HSE06 gives Cr incorporated on the B sublattice in c-boron nitride (charge -2, spin 5/2, about Td symmetry, nucleus: Cr with 4 N at 1.88 Å, part of the defect and with the most spin) (remark: not checked against measurements) a ⁵³Cr quadrupolar coupling constant C$_Q$ of 0.00 MHz.